Computed values

Task: estimate the r2SCAN result for orthorhombic Y2CuGa3 (No. 69).
Answer: mean Bader charge (Y) 1.65 e, mean Bader charge (Cu) -0.74 e and mean Bader charge (Ga) -0.85 e

Q: What does r²SCAN+rVV10 give for orthorhombic CaZnBr4 (No. 63)?
A: The mean Bader charge (Ca) is 1.57 e, the mean Bader charge (Zn) is 1.05 e and the mean Bader charge (Br) is -0.65 e.

Q: What does r²SCAN+rVV10 give for SbSeS5 (P1)?
A: The mean Bader charge (Sb) is 1.15 e, the mean Bader charge (Se) is 0.25 e and the mean Bader charge (S) is -0.28 e.

Task: estimate the r²SCAN+U result for orthorhombic Ni(O2)F (No. 20).
Answer: mean Bader charge (Ni) 1.47 e, mean Bader charge (O) -0.37 e and mean Bader charge (F) -0.72 e